| Compound | System | Functional | Shortest distance from the molecule's N to the surface's Ti [Å] | Elongation of the molecule's most stretched Si-N bond on adsorption [%] | Net Bader charge of the adsorbed molecule [e] |
|---|---|---|---|---|---|
| clean TiN(100) | bis(dimethylamino)dimethylsilane adsorbed, 1.16 nm² cell | r2SCAN+rVV10 | 2.50 | 4 | -0.07 |